DFT results

Sr₃SeO₆ (Cc, no. 9) by r²SCAN -> DOS effective mass md* of the conduction band 0.63 m0, electron effective density of states (Nc) at room temperature 1.3e+19 cm⁻³, energy difference between the first and second conduction bands 0.46 eV, hole mass 25 m0, valence band DOS mass 8.5 m0, NV (300 K) 6.2e+20 cm⁻³
SrZrV₂O₈ (P3̄m1, no. 164) by r²SCAN -> DOS effective mass md* of the conduction band 2.4 m0, electron effective density of states (Nc) at room temperature 9.3e+19 cm⁻³, energy difference between the first and second conduction bands 0.00 eV, hole mass 2.2 m0, valence band DOS mass 3.8 m0, NV (300 K) 1.9e+20 cm⁻³